Simulation summary

crystal & symmetry & system & theory & result \\
\hline
Pb$_{2}$SSe$_{2}$Te & P3m1 & - & hybrid DFT (HSE06) & calculated band gap 0.00 eV \\
HfTiCoNi & Amm2 & on the lattice of HfZrCoNi & DFT (PBEsol) & lowest optical phonon at the zone centre (negative if imaginary) 106.0 cm⁻¹ \\